rev-vdW-DF2 run on VMoSe4 [No. 187], -2.25% biaxial strain in the (0001) plane, other dimensions held finished: mean NN distance = 2.497 Å, minimum first-shell distance around Se = 2.469 Å, maximum first-shell Se–neighbour separation r_max = 2.525 Å
r²SCAN run on Mn2La2O3Se2 [No. 139], -3% uniaxial strain along [100], other dimensions held finished: mean NN distance = 2.328 Å, minimum first-shell distance around Mn = 1.993 Å, maximum first-shell Mn–neighbour separation r_max = 2.055 Å
GGA-PBEsol run on CoNi4Si10 [Immm], +2.4% biaxial strain in the (001) plane, other dimensions held finished: mean NN distance = 2.337 Å, minimum first-shell distance around Si = 2.319 Å, maximum first-shell Si–neighbour separation r_max = 2.376 Å
r²SCAN run on VNb3C3Si [No. 156], -3% uniaxial strain along [1-100], other dimensions held finished: mean NN distance = 2.188 Å, minimum first-shell distance around C = 2.010 Å, maximum first-shell C–neighbour separation r_max = 2.234 Å
PBE+D3(BJ) run on Y5AsSe3Te3 [No. 156], on the lattice of Bi5AsSe3Te3 finished: mean NN distance = 2.904 Å, d_avg (Y site to first-shell neighbours) = 3.062 Å
r²SCAN run on W3TaTi4C4 [No. 8], +3% biaxial strain in the (001) plane, other dimensions held finished: mean NN distance = 2.131 Å, minimum first-shell distance around C = 2.103 Å, maximum first-shell C–neighbour separation r_max = 2.199 Å
GGA-PBEsol run on magnesium selenate [No. 63], on the lattice of MgCrO4 finished: mean NN distance = 1.722 Å, Se-site bond length averaged over the 4 nearest neighbours = 1.664 Å
GGA-PBEsol run on Co2OTe [No. 156], +3.6% uniaxial strain along [11-20], other dimensions held finished: mean NN distance = 2.018 Å, minimum first-shell distance around O = 1.824 Å, maximum first-shell O–neighbour separation r_max = 2.012 Å
r²SCAN run on ReVS4, sheet, +2% biaxial strain in its plane finished: mean NN distance = 2.363 Å, separation of the outermost nuclei along the surface normal = 2.994 Å, minimum first-shell distance around V = 2.355 Å, maximum first-shell V–neighbour separation r_max = 2.364 Å
r²SCAN run on SnGa8GeO16 [No. 2], -3% biaxial strain in the (010) plane, other dimensions held finished: mean NN distance = 1.837 Å, minimum first-shell distance around Sn = 1.945 Å, maximum first-shell Sn–neighbour separation r_max = 2.056 Å
r²SCAN run on Ge3SSeTe [No. 156], on the lattice of Sn3SSeTe finished: mean NN distance = 2.755 Å, Ge-site bond length averaged over the 6 nearest neighbours = 3.092 Å
DFT-LDA run on Mo2ZrN3 [No. 182], +2.4% biaxial strain in the (11-20) plane, other dimensions held finished: mean NN distance = 2.196 Å, minimum first-shell distance around Mo = 2.171 Å, maximum first-shell Mo–neighbour separation r_max = 2.284 Å
r²SCAN run on SnGe3Si12 [R3m], +1.5% biaxial strain in the (0001) plane, other dimensions held finished: mean NN distance = 2.395 Å, minimum first-shell distance around Ge = 2.417 Å, maximum first-shell Ge–neighbour separation r_max = 2.431 Å
GGA-PBE run on Al2In2AsPSb2 [No. 25], -4.5% uniaxial strain along [100], other dimensions held finished: mean NN distance = 2.539 Å, minimum first-shell distance around In = 2.595 Å, maximum first-shell In–neighbour separation r_max = 2.772 Å
GGA-PBEsol run on Ta2Mo [No. 164], on the lattice of NbTa2 finished: mean NN distance = 2.815 Å, Mo-site bond length averaged over the 8 nearest neighbours = 2.821 Å
GGA-PBE run on indium(II) selenide, sheet, +2.4% uniaxial strain in its plane, at right angles to a shortest lattice vector, other dimensions held finished: mean NN distance = 2.683 Å, separation of the outermost nuclei along the surface normal = 5.325 Å, minimum first-shell distance around In = 2.683 Å, maximum first-shell In–neighbour separation r_max = 2.819 Å
GGA-PBE run on stannous oxide, sheet, on the lattice of CdO finished: mean NN distance = 2.177 Å, separation of the outermost nuclei along the surface normal = 2.874 Å, Sn-site bond length averaged over the 5 nearest neighbours = 2.347 Å
GGA-PBE run on Ga7P3Sb4 [Imm2], on the lattice of In7P3Sb4 finished: mean NN distance = 2.724 Å, Ga-site bond length averaged over the 4 nearest neighbours = 2.750 Å
GGA-PBEsol run on Zn2SrAs2 [No. 164], on the lattice of SrMn2As2 finished: mean NN distance = 2.534 Å, Zn-site bond length averaged over the 4 nearest neighbours = 2.453 Å
GGA-PBEsol run on zirconium oxide [No. 60], +4.5% shear strain between [100] and [001] finished: mean NN distance = 2.068 Å, minimum first-shell distance around Zr = 2.023 Å, maximum first-shell Zr–neighbour separation r_max = 2.190 Å
DFT-LDA run on VTiO4 [No. 119], +1.5% biaxial strain in the (001) plane, other dimensions held finished: mean NN distance = 1.914 Å, minimum first-shell distance around Ti = 1.930 Å, maximum first-shell Ti–neighbour separation r_max = 1.987 Å
r2SCAN+D3(BJ) run on AsI3 [R-3], at 0.5 GPa (remark: doubtful) finished: mean NN distance = 2.726 Å, minimum first-shell distance around As = 2.726 Å, maximum first-shell As–neighbour separation r_max = 3.043 Å, dilatation ΔV/V = -5.478 %
GGA-PBE run on Co2Fe3Ti [No. 65], -3% biaxial strain in the (010) plane, other dimensions held (remark: doubtful) finished: mean NN distance = 2.413 Å, minimum first-shell distance around Co = 2.413 Å, maximum first-shell Co–neighbour separation r_max = 2.862 Å
GGA-PBE run on barium titanium oxide [No. 221], on the lattice of SrTiO3 finished: mean NN distance = 2.132 Å, Ba-site bond length averaged over the 12 nearest neighbours = 2.785 Å
GGA-PBE run on Co8TiNb2Ta [No. 156], +1.5% uniaxial strain along [0001], other dimensions held finished: mean NN distance = 2.498 Å, minimum first-shell distance around Ti = 2.785 Å, maximum first-shell Ti–neighbour separation r_max = 2.913 Å
GGA-PBEsol run on AlGaIn2N4 [No. 4], +1.5% shear strain between [100] and [010] finished: mean NN distance = 1.963 Å, minimum first-shell distance around Al = 1.876 Å, maximum first-shell Al–neighbour separation r_max = 1.954 Å
DFT-LDA run on NbS2, sheet finished: mean NN distance = 2.449 Å, separation of the outermost nuclei along the surface normal = 3.106 Å, a-axis lattice constant = 3.280 Å, Nb-site bond length averaged over the 6 nearest neighbours = 2.449 Å
GGA-PBE run on tribasic sodium phosphate [No. 121], on the lattice of Na3VO4 finished: mean NN distance = 1.887 Å, P-site bond length averaged over the 4 nearest neighbours = 1.575 Å
DFT-LDA run on SnMg2GeO6 [No. 146], +6.75% shear strain between [1-100] and [0001] finished: mean NN distance = 1.930 Å, minimum first-shell distance around O = 1.850 Å, maximum first-shell O–neighbour separation r_max = 2.321 Å
PBE+D3(BJ) run on montroydite (mercury oxide) (remark: doubtful) finished: mean NN distance = 2.066 Å, shortest interatomic distance involving Hg = 2.066 Å
GGA-PBEsol run on Ta2Te3S, sheet, on the lattice of Mo2Te3S finished: mean NN distance = 2.585 Å, separation of the outermost nuclei along the surface normal = 3.978 Å, Ta-site bond length averaged over the 6 nearest neighbours = 2.692 Å
GGA-PBE run on Ni8CoFe2Mn [No. 12], +2% uniaxial strain along [100], other dimensions held finished: mean NN distance = 2.495 Å, minimum first-shell distance around Mn = 2.501 Å, maximum first-shell Mn–neighbour separation r_max = 2.551 Å